Au$_{2}$CdTe$_{2}$ (P2$_{1}$/m)
functional: DFT (r2SCAN)
mass per unit volume: 10.30 g/cm^3
mean distance to the closest neighbouring atom: 2.859 Å
a-axis lattice constant: 5.815 Å
lattice parameter b: 4.127 Å
lattice constant c: 10.64 Å
β angle of the conventional unit cell: 105.8 deg